Calculated properties

[r²SCAN+rVV10] Ru(0001)-p(2×2)-O (θ = 1/4, hcp sites), surface Ru atom (bonded to O and 9 Ru, and to S of the adsorbate; 1.1 Å below the adsorbate-free surface's top heavy atom; one of 2 alike) beside intact adsorbed SF4, coverage 0.99 per nm² (remark: at best metastable, as a reacted form is lower; a bond of the surface opens): internuclear distance of the ruthenium-oxygen bond = 2.02 Å, min. Ru-Ru bond distance = 2.62 Å, upper end of the Ru–Ru bond-length range = 2.81 Å, surface–adsorbate Ru–S bond length = 2.35 Å